Formula; Case; Theory; Remark; Result
the reaction NH2N* → NHN* + H* on Mo(321); -; r2SCAN+rVV10//rev-vdW-DF2; not checked against measurements; reaction energy (each species adsorbed separately) -0.58 eV
reaction Ru(cod)(CO)2* → Ru(cod)(CO)* + CO* on Ru(0001); cod: 1,5-cyclooctadiene; RPBE//rev-vdW-DF2; this method puts whole depositions too far uphill; reaction energy (each species adsorbed separately) -0.46 eV
methylated amorphous SiO2 as a model for SiOCH, with 2.8 Si–CH3 nm⁻² and 1.4 OH nm⁻²; reaction O-H* + PH2(tBu) → O-PH2* + isobutane (PH2(tBu) = (tert-butyl)phosphine), A = 1.45 nm² per cell; rev-vdW-DF2//r2SCAN+rVV10; "not checked against measurements; one patch of a glass that a learned potential made; the slab may have a lower form"; reaction energy (from the separated reactants to the separated products) -0.30 eV
decomposition of adsorbed CF3CO to adsorbed CF3 and adsorbed CO on Rh(111) with 4.0 preadsorbed I atoms per nm²; in-plane cell area 1.01 nm²; optB88-vdW//rev-vdW-DF2; not checked against measurements; reaction energy (each species adsorbed separately) -0.90 eV
H-elimination step cyclo[CCHCHCHCHCH]* → cyclo[CCCHCHCHCH]* + H* on an Ir(111) slab; -; optB88-vdW//rev-vdW-DF2; not checked against measurements; reaction energy (each species adsorbed separately) 0.09 eV
H2O + Cl → HCl + OH reaction with all species adsorbed on W(110); -; r2SCAN+rVV10//rev-vdW-DF2; not checked against measurements; reaction energy (each species adsorbed separately) 1.11 eV
the reaction cyclo[CCCH2CHCHCHCHCH2]* → cyclo[CCCH2CHCHCHCHCH]* + H* on Al/Ir-terminated IrAl(110); -; rev-vdW-DF2; not checked against measurements; reaction energy (each species adsorbed separately) 0.22 eV
amorphous Si3N4 with surface densities of 4.3 NH2 and 4.3 NH per nm²; "reaction N-H* + MoCl5 → N-MoCl4* + HCl at a full inhibitor layer of benzoic acid (bound by PhCOOH + NH2* → C7H5O2* + NH3; 4.3 per nm²), A = 1.16 nm² per cell"; optB88-vdW//r2SCAN+rVV10; "not checked against measurements; its edge-sharing tetrahedra may be unusually reactive; one patch of a glass that a learned potential made; the slab has a lower form"; reaction energy (from the separated reactants to the separated products) 1.79 eV
the reaction Ti(NH2)F4* → Ti(NH2)F3* + F* on N/Ti-terminated TiN(100); -; r2SCAN+rVV10//rev-vdW-DF2; this method puts whole depositions too far uphill; reaction energy (each species adsorbed separately) -0.06 eV
a-HfO2 with an OH site density of 6.7 sites/nm²; reaction O-H* + Ru(PhEt)(Et-chd) → O-Ru(Et-chd)(PhEt·H)* (Ru(PhEt)(Et-chd) = (1-ethyl-1,4-cyclohexadiene)(ethylbenzene)ruthenium), A = 1.19 nm² per cell; ωB97M-V//r2SCAN+rVV10; "not checked against measurements; one patch of a glass that a learned potential made"; reaction energy (from the separated reactants to the adsorbed products, with the surface annealed) -0.36 eV